At the r2SCAN level, rhombohedral Hg4SrAs2 (space group #166) (-2.4% uniaxial strain along [11-20], other dimensions held) shows a calculated electronic band gap of 0.00 eV.
At the r2SCAN level, trigonal ordered In0.5Al0.5BN2 (space group #156) shows a CBM effective mass of 0.46 m_0.